DFT results

* Cu₂CdGeSe₄(103) [I4̄2m] with a NbAs₂(101̄) [C2/m] overlayer: r2SCAN+rVV10 (remark: this method failed a lab check: work of separation) work of separation 0.726 J/m²
* tetragonal Ca₃Hg₂ intermetallic [P4/mbm, tetragonal]: r2SCAN shear modulus 11 GPa, Young's modulus 30 GPa
* Al₂O₃(011̄2) [R3̄c] with a SrIn₂P₂(0001) [P6₃/mmc] overlayer, fit 2: r2SCAN+rVV10 work of separation 0.820 J/m², shortest distance across 2.22 Å, interface dipole 0.904 eV
* RbIO₃(112̄0) [R3m] with a MgB₂(101̄0) [P6/mmm] overlayer, fit 2: r2SCAN+rVV10 shortest distance across 1.23 Å, interface dipole -0.0983 eV
* NiO(100) [Fm3̄m] with a Cu₂HgSiTe₄(001) [I4̄2m] overlayer: r2SCAN+rVV10 work of separation 0.794 J/m², shortest distance across 2.02 Å, interface dipole 0.385 eV
* monolayer MgAl₂S₄ stacked on monolayer PtTe₂: r2SCAN+rVV10 with HSE06 band edges electron barrier from the lower sheet into the upper 0.932 eV
* BaTiO₃(110) [P4mm] with a TmN(100) [Fm3̄m] overlayer: r2SCAN+rVV10 work of separation 1.04 J/m², shortest distance across 2.23 Å, interface dipole 0.0809 eV
* Ba₂ZrO₄(110) [I4/mmm] with a CdSe(110) [F4̄3m] overlayer, fit 3: r2SCAN+rVV10 work of separation 0.646 J/m², shortest distance across 2.19 Å, interface dipole 1.37 eV
* Sr₃SiO₅(101) [P4/ncc] with a Ta(100) [Im3̄m] overlayer: r2SCAN+rVV10 (remark: this method failed a lab check: work of separation) work of separation 1.69 J/m²
* ZnTe(110) [F4̄3m] with a CaMg₂As₂(101̄1) [P3̄m1] overlayer: r2SCAN+rVV10 work of separation 0.332 J/m², shortest distance across 2.55 Å, interface dipole -0.914 eV
* film of CdSe(110) [F4̄3m] on K₂Se₃(100) [Cmc2₁]: r2SCAN+rVV10 with HSE06 band edges valence offset (film less substrate) 0.104 eV, conduction offset (film less substrate) 0.0105 eV
* film of Pr₂O₂Se(0001) [P3̄m1] on InP(111)B [F4̄3m]: r2SCAN+rVV10 with HSE06 band edges (remark: 4f levels left out) valence offset (film less substrate) 0.0691 eV, conduction offset (film less substrate) 1.69 eV
* HfSe₂(0001) [P3̄m1] with a CaPtO₃(010) [Cmcm] overlayer: r2SCAN+rVV10 work of separation 0.809 J/m², shortest distance across 3.03 Å, interface dipole -3.04 eV
* CuBSe₂(101) [I4̄2d] with an In₄Sn₃O₁₂(001) [P1̄] overlayer: r2SCAN+rVV10 work of separation 1.15 J/m², shortest distance across 1.36 Å, interface dipole -0.222 eV
* BeSiN₂(010) [Pna2₁] with a HfZrO₄(101) [P1̄] [baddeleyite (-101)] overlayer: r2SCAN+rVV10 work of separation 2.33 J/m², shortest distance across 1.58 Å, interface dipole -1.69 eV
* CuInO₂(112̄0) [R3̄m] with a Pt(100) [Fm3̄m] overlayer: r2SCAN+rVV10 shortest distance across 2.11 Å, interface dipole 1.52 eV